Calculated properties

Pt4Sn3SiS4 (space group P1) | HSE06 (remark: doubtful: it includes the strain energy of another functional's geometry) | mixing energy relative to PtSiS and PtSnS in the Pca21 structure 33.96 meV atom⁻¹